- the transition state for diffusion of O into the Ru(10-11) surface, the most weakly bound atom of an adsorbed layer of 15.1 O atoms/nm² (10 per cell), with the others left on the surface, between its most stable site on the surface and that up to 2.15 Å deep: rev-vdW-DF2 (remark: the highest saddle may be that of a move along the surface) vertical position of O above the clean surface's outermost atoms 0.26 angstrom, nearest-neighbor O–Ru distance 2.00 angstrom, O–O separation to the closest oxygen atom 2.27 angstrom, shortest distance from this oxygen atom to another oxygen atom of the layer 2.27 angstrom, atoms-in-molecules (AIM) charge of oxygen -0.93 e